Within LAK + Boltzmann transport with a constant mean free path, LaCu4P3 in P4/nmm (r2SCAN structure) (remark: not checked against measurements) is found to have a transverse orbital magnetoresistance Δρ/ρ (averaged over three axes, with field times mean free path at 100 T nm) of 4.3 %, a transverse orbital magnetoresistance Δρ/ρ (averaged over three axes, with field times mean free path at 1000 T nm) of 72 %, a longitudinal orbital magnetoresistance Δρ/ρ (averaged over three axes, with field times mean free path at 100 T nm) of 1.2 % and a longitudinal orbital magnetoresistance Δρ/ρ (averaged over three axes, with field times mean free path at 1000 T nm) of 12 %.
Within transition-state theory on r²SCAN+rVV10 (no better than guessing on published processes), the initial uptake of MoO2Cl2 after the inhibitor pyridine (100 Pa; a full layer wherever it stays) on bare Mo(110) versus amorphous HfO2 with 6.7 OH per nm² (precursor at 10 Pa) (remark: this method missed its lab check on sticking probabilities; first steps on ideal surfaces, not a film's selectivity; one patch of a glass that a learned potential made; this approach missed its lab check on selectivity; uptake on Mo(110) is rough) is found to have a log10 of the uptake rate on Mo(110) over that on HfO2 (250 °C) of 0.0, a log10 of the uptake rate on Mo(110) over that on HfO2 (400 °C) of -0.1 and a log10 of the uptake rate on Mo(110) over that on HfO2 (550 °C) of -0.4.
Within ωB97M-V/SMD//B3LYP-D4, the aqueous cleavage of the Si-N bond of SiF3-NH2 (a cluster model of silicon nitride) by OH⁻ (3 further explicit waters, etchant at 1 mol/L, associative path) (remark: this method missed its lab check; the change with temperature is unreliable; ωB97M-V's Si-N barriers are far below those from measured etch rates) is found to have a Gibbs energy barrier at 80 °C (largest rise from the reactants or any minimum reached first) of 49.8 kJ/mol and a log10 of the Eyring rate per bond in s⁻¹ (80 °C, 1 mol/L of etchant) of 5.5.
The reaction RuCp2 → C10H9Ru* + H* (by C-H scission, on the surface's metal atoms; RuCp2 = bis(cyclopentadienyl)ruthenium) at a full inhibitor layer of ethanol (bound by EtOH → C2H5O* + ½ H2; 6.7 per nm²) on clean TiN(100) (10 Pa gas pressure, 1.78 nm² cell) was studied in transition-state theory on rev-vdW-DF2//r²SCAN+rVV10 (remark: not checked against measurements; from a constrained structure, not a true saddle; the final products' energy is unknown; with estimated vibrations), where its log10 of the net rate per site in s⁻¹, ignoring competing reactions (150 °C) equals -33.9, its log10 of the net rate per site in s⁻¹, ignoring competing reactions (250 °C) equals -27.4 and its log10 of the net rate per site in s⁻¹, ignoring competing reactions (350 °C) equals -22.9.
Within DFT-r2SCAN, fcc-Cu(111)/C/fcc-Cu(111) with an interfacial C areal density of 7.5 nm⁻² (sequence given from the bottom, parallel close-packed rows, twinned leads) (remark: an idealized interface; a lower structure may exist) is found to have a mean Bader charge of the interlayer's C atoms of -0.49 e and a shortest C-Cu distance of 1.90 Å.
gaseous Ti2(OiPr)6Cl2 in the saturated vapor over solid Ti2(OiPr)6Cl2 (molecular crystal, P43212, Z = 4 (primitive cell)) was studied in PBE0-D4//rev-vdW-DF2 (remark: the same calculation in rev-vdW-DF2 missed its lab check on differences between like compounds; melting and decomposition are ignored; this method overstates metal-organics' vapor pressures, on average over tenfold; a very soft mode may overstate the entropy and pressure), where its mole fraction (at the temperature where the vapor pressure is 1 Torr) equals 2.7e-06.
Within a collision-limit estimate on CCSD(T)//PBE0-D3(BJ), the gas-phase reaction CaI2 → CaI + I (remark: not checked against measurements) is found to have a log10 of an upper bound on the high-pressure rate constant in s⁻¹ (200 °C) of -22.3, a log10 of an upper bound on the high-pressure rate constant in s⁻¹ (300 °C) of -15.6 and a log10 of an upper bound on the high-pressure rate constant in s⁻¹ (400 °C) of -10.8.
Within ωB97M-V//ωB97X-D3(BJ), gaseous Ru(MeCp)H (name: hydrido(methylcyclopentadienyl)ruthenium) (remark: a ground state's spin is unsure) is found to have a Ru 4d share of the extra electron's orbital in the relaxed anion of 66 %, a C 2p share of the extra electron's orbital in the relaxed anion of 28 %, a share of the extra electron's orbital in the relaxed anion that lies outside the free atoms' occupied shells of 6 % and a root-mean-square radius of the extra electron's orbital in the relaxed anion of 1.8 Å.
The reaction [C2H3O2]* + Mo(PhEt)2 → [C2H3O2]Mo(PhEt)* + PhEt (Mo(PhEt)2 = bis(ethylbenzene)molybdenum) at a full inhibitor layer of acetic acid (bound by AcOH + NH2* → C2H3O2* + NH3; 4.3 per nm²), less one molecule per cell, on amorphous Si3N4 surface with 4.3 NH2 nm⁻² and 4.3 NH nm⁻² (10 Pa gas pressure, 1.16 nm² cell) was studied in transition-state theory on HSE06-D3(BJ)//r²SCAN+rVV10 (remark: not checked against measurements; from a constrained structure, not a true saddle; its edge-sharing tetrahedra may be unusually reactive; one patch of a glass that a learned potential made; the constraint may raise the top; the slab has a lower form; with estimated vibrations), where its Arrhenius activation energy of the reaction from the adsorbed state (250 °C) equals 2.12 eV, its log10 of the rate constant of the reaction from the adsorbed state in s⁻¹ (250 °C) equals -8.8 and its log10 of the reaction probability per collision (250 °C) equals -17.7.
Within DFT-HSE06, interstitial Ti in HfZrO4 in Pc (an ordered alloy, in the lowest form on its migration path) (remark: depends on the cell's size; a rival form or path lies close; the supercell may bias an open shell's anisotropy; not checked against measurements) is found to have a lowest principal value of the elastic dipole (positive if it expands the crystal) (charge +2, Fermi level at the valence band top) of 18.8 eV, a middle principal value of the elastic dipole (positive if it expands the crystal) (charge +2, Fermi level at the valence band top) of 20.0 eV and a highest principal value of the elastic dipole (positive if it expands the crystal) (charge +2, Fermi level at the valence band top) of 32.2 eV.
Within rev-vdW-DF2, one F-for-Si substitution 2.5 Å deep in tetragonal WSi2(112) with Si termination (remark: metastable, as the impurity lies over 1 eV lower away from the site) is found to have a height of F above the clean surface's top atoms of -2.94 Å, a displacement of F from the lattice site of 0.59 Å, a distance from F to the nearest W of 2.15 Å, a distance from F to the nearest Si of 2.45 Å, a Bader charge of F of -0.77 e and a largest displacement of a host atom of 0.42 Å.
Within transition-state theory on rev-vdW-DF2//r²SCAN+rVV10, the reaction O-Ta(NtBu)(NEt2)2* + H2O → O-Ta(NtBu)(NEt2)(OH)* + HNEt2 (co-reactant's ligand exchange; following O-H* + Ta(NtBu)(NEt2)3 → O-Ta(NtBu)(NEt2)2* + HNEt2; the grafted Ta is bonded to two O of the surface) on amorphous InGaZnO4 surface with an OH density of 6.9 nm⁻² (in-plane supercell area 1.16 nm²) (remark: r2SCAN+rVV10 missed its lab check on barriers; a higher saddle may lie on the way; one patch of a glass that a learned potential made; the reference surface relaxed to a lower form) is found to have a log10 of the rate of crossing the barrier in s⁻¹ (from the gas at 1 Torr, per free site, 200 °C) of 3.0, a log10 of the rate of crossing the barrier in s⁻¹ (from the gas at 1 Torr, per free site, 300 °C) of 2.8, a log10 of the rate of crossing the barrier in s⁻¹ (from the gas at 1 Torr, per free site, 400 °C) of 2.7, a log10 of the rate constant of crossing the barrier in s⁻¹ (from the adsorbed state, 100 °C) of 2.8, a log10 of the rate constant of crossing the barrier in s⁻¹ (from the adsorbed state, 200 °C) of 4.9 and a log10 of the rate constant of crossing the barrier in s⁻¹ (from the adsorbed state, 300 °C) of 6.3.
the reaction SiHCl* → SiH* + Cl* on Si-terminated ZrSi2(021) (axes c < a < b) was studied in harmonic transition-state theory on RPBE//rev-vdW-DF2, where its log10 of the forward rate constant in s⁻¹ (200 °C) equals 6.3, its log10 of the forward rate constant in s⁻¹ (300 °C) equals 7.3, its log10 of the forward rate constant in s⁻¹ (400 °C) equals 8.1 and its log10 of the backward rate constant in s⁻¹ (300 °C, per site at unit coverages) equals 2.4.
The reaction O-H* + Hf(NMe2)4 → O-Hf(NMe2)3* + HNMe2 (Hf(NMe2)4 = tetrakis(dimethylamido)hafnium) at a full inhibitor layer of bis(dimethylamino)dimethylsilane (bound by SiMe2(NMe2)2 + H* → SiC4H12N* + C2H7N; 2.0 per nm²) on amorphous TiO2 surface with an OH density of 4.1 nm⁻² (10 Pa gas pressure, 1.46 nm² cell) was studied in transition-state theory on rev-vdW-DF2//r²SCAN+rVV10 (remark: not checked against measurements; from a constrained structure, not a true saddle; one patch of a glass that a learned potential made; the true top may be higher; with estimated vibrations), where its log10 of the net rate per site in s⁻¹, ignoring competing reactions (150 °C) equals -6.7, its log10 of the net rate per site in s⁻¹, ignoring competing reactions (250 °C) equals -6.6 and its log10 of the net rate per site in s⁻¹, ignoring competing reactions (350 °C) equals -6.5.
Within RPBE-D3//r²SCAN+rVV10, NbCl5 on fluorinated alpha-Al2O3(0001) with 15.3 bridge-bonded F per nm² (molecularly adsorbed at 0.73 per nm²) (remark: not checked against measurements) is found to have an adsorption energy (negative if bound) of -0.39 eV.
An N atom (bonded to 2 H and C, and to Hf of the surface; donating an H bond to O) of intact adsorbed aniline on hydroxylated m-HfO2(-111) slab with 2.3 singly coordinated and 2.3 bridge-bonded OH groups per nm² of surface (at a coverage of 0.76/nm²) was studied in r²SCAN ΔSCF on r²SCAN+rVV10 geometries (remark: not checked against measurements), where its core-level N 1s binding-energy shift (relative to N bonded to 2 H and C in gaseous aniline) equals -0.45 eV, its initial-state part of the N 1s shift (relative to N bonded to 2 H and C in gaseous aniline) equals 0.98 eV and its final-state (screening) part of the N 1s shift (relative to N bonded to 2 H and C in gaseous aniline) equals -1.43 eV.
Within r²SCAN+rVV10, a coherently strained Al film on bare TaC(100) (2 ML) is found to have a work function of 4.24 eV, a shortest distance from the first layer to substrate C of 2.00 Å, a Bader charge per atom of the first layer of 0.63 e and a magnitude of the top layer's Hirshfeld spin moment per atom of 0.00 μB.
The reaction Sn* + 4 F* + 4 CH4(g) → Sn vacancy + Sn(CH3)4(g) + 4 HF(g) at a top Sn atom (originally bonded to 6 F) on SnF4(001) (1.65 nm² cell) was studied in RPBE//r²SCAN+rVV10 (remark: r2SCAN+rVV10 missed its lab check on which materials etch), where its overall reaction energy per atom removed equals 4.63 eV.
Within PBEsol ΔSCF on r²SCAN+rVV10 geometries, a surface Si atom (bonded to H and 3 Si; 0.5 Å below the adsorbate-free surface's top heavy atom) beside reacted B2H6 (rearranged) on pristine p(2×2)-reconstructed Si(100) with buckled dimers (at a coverage of 0.85/nm²) (remark: its lab check passed, but had no case like this; other products may be lower) is found to have a core-level Si 2p3/2 binding energy (from the vacuum level of the adsorbate-free surface, calibrated to one measured line) of 104.92 eV and a core-level Si 2p3/2 binding-energy shift (relative to the substrate's own line) of 0.58 eV.
Ti(CH3)Cl2 adsorbed on Si-terminated C54-TiSi2(111) was studied in rev-vdW-DF2 (remark: a pose that displaces a surface atom is lower), where its net Bader charge on the adsorbate equals -0.44 e, its work function change on adsorption (one adsorbate per 1.36 nm²) equals 0.22 eV and its highest harmonic wavenumber of the adsorbate equals 2979 cm-1.
Within LAK, orthorhombic PtSi in Pnma (r2SCAN structure, axes b < a < c) (remark: the lattice has imaginary phonons at 295 K in one or more functionals) is found to have a ballistic conductance per area (across the (111) plane) of 0.450 ×10¹⁵ S/m².
Within r²SCAN+rVV10, the reaction 1/2 Cl2(g) → Cl(surface) on initially clean Ni(111) after adsorption of 1.6 Cl atoms per nm² (0.62 nm² slab cell) (remark: this method missed its lab check) is found to have a mean reaction energy (from zero up to this coverage) of -2.56 eV.
The reaction Si-CH3 + HF → Si-F + CH4 of one molecule with one Si-CH3 bond in organosilicate glass (SiCOH) with CH3/Si = 2/3 (Si27C18O45H54 model) (at one 1.84 Å bond picked for a low product, with the attacked Si bonded to 3 O and 1 C, and the leaving C to 3 H and 1 Si at angles of 107°, 112° and 113° to the bond, at the transition state) was studied in r²SCAN+rVV10 (remark: the glass is a bond-switching model), where its Bader charge of the attacked Si equals 3.20 e, its Bader charge of the leaving C equals -0.71 e, its Bader charge of the molecule's F equals -0.80 e and its Bader charge of the transferred H equals 0.42 e.
Within ωB97M-V//ωB97X-D3(BJ), the gas-phase dissociative ionization e⁻ + ZrCl(OEt) → ZrCl + OEt⁺ (rearranged) + 2 e⁻ (remark: not checked against measurements; a ground state's spin is unsure) is found to have a thermochemical threshold energy at 0 K of 11.44 eV.